According to DFT (r2SCAN), monolayer SnS in the SnS-type structure (at +4% strain along the armchair axis with the other axis held, in a form with no polar shift, on the polar form's lattice) (remark: not checked against measurements) has a total energy with respect to the polar structure of 391.48 meV per 4-atom cell.
According to ωB97M-V//r2SCAN+rVV10, Ti(OiPr)4 adsorbed on a free monolayer of MoS2 (coverage 0.72 per nm², intact) (remark: not checked against measurements) has an adsorption energy, defined as E(adsorbate/surface) − E(surface) − E(free adsorbate) of -1.21 eV.
At the r2SCAN+rVV10 level, a restructured, fluorinated β-Ga2O3(010) surface bearing terminal and bridging fluorine, after uptake of 4.4 HF molecules per nm² (1.37 nm² cell) (remark: a rebuilt layer, which a real surface needn't reach) shows a mean net atomic charge (Bader) of added H with 1 O neighbors of 0.66 e and a mean H-O bond distance for added H coordinated to 1 O of 0.995 Å.
According to r2SCAN+rVV10 on rescaled rev-vdW-DF2 geometries, B in place of one Rh atom in the top plane of the Rh(111) surface (B relaxes off the site) (remark: the same calculation in rev-vdW-DF2 missed its lab check on pure metals; the slab may have a lower magnetic state) has a formation energy of substitutional B at the Rh site relative to BH3(g) − 3/2 H2(g) and Rh(s) of -0.60 eV and an E_seg (vs. equivalent site 4.3 Å deep, negative when this site is preferred) of -0.86 eV.
At the DFT-PBEsol level, antipolar orthorhombic (Pbca) HfO2 with uncompensated vacancies on 3.12% of the O sites (clamped to the polar phase's (001) plane at 0% biaxial strain, in its own lowest orientation, Hf32O62 cell) (remark: not checked against measurements) shows a shortest pseudocubic lattice parameter of 4.989 Å, an intermediate axis length of the pseudocubic unit cell of 5.014 Å and a maximum pseudocubic lattice parameter of 5.227 Å.
At the HSE06 + Boltzmann transport with a constant mean free path level, La1 Ni1 Sn2 (space group Cmcm) (r2SCAN structure, axes a < c < b) (remark: the same calculation in r2SCAN missed its lab check) shows an ordinary Hall coefficient for B ∥ a and ωcτ ≪ 1 at 295 K (RH < 0 for electrons) of 7.11 ×10⁻¹⁰ m³/C, a weak-field ordinary Hall coefficient at 295 K with the magnetic field along the b axis of 2.15 ×10⁻¹⁰ m³/C, an ordinary weak-field Hall coefficient at 295 K with the field along the c axis (negative for electron-like carriers) of 0.823 ×10⁻¹⁰ m³/C and an ordinary RH at 295 K (low-field limit, directional average, negative if electron-like) of 3.36 ×10⁻¹⁰ m³/C.
At the transition-state theory on rev-vdW-DF2//r2SCAN+rVV10 level, the reaction Ru(EtCp)2 → Ru(EtCp)* + EtCp* (Ru(EtCp)2 = bis(ethylcyclopentadienyl)ruthenium) at a full inhibitor layer of 3-hexyne (bound by hexyne → C6H9* + ½ H2; 3.4 per nm²) on bare W(110) (1.48 nm² cell, gas at 10 Pa) (remark: not checked against measurements; from a constrained structure, not a true saddle; its electronic state is in doubt; the final products' energy is unknown; with estimated vibrations) shows a log₁₀ of the net reaction rate per surface site (s⁻¹) at 150 °C, side reactions ignored of -99.5, a log₁₀ of the net reaction rate per surface site (s⁻¹) at 250 °C, side reactions ignored of -80.9 and a log₁₀ of the net reaction rate per surface site (s⁻¹) at 350 °C, side reactions ignored of -68.1.
According to scalar-relativistic r2SCAN, an isolated pair of neutral F and I atoms (lowest electronic state found, positive if the I end is positive) has a permanent dipole moment (PDM) at R = 0.5 Å of 2.76 D, a permanent dipole moment (PDM) at R = 0.6 Å of 1.26 D, a permanent dipole moment (PDM) at R = 0.7 Å of -3.71 D, a permanent dipole moment (PDM) at R = 0.8 Å of -4.44 D, a permanent dipole moment (PDM) at R = 0.9 Å of -3.59 D and a permanent dipole moment (PDM) at R = 1 Å of -3.12 D.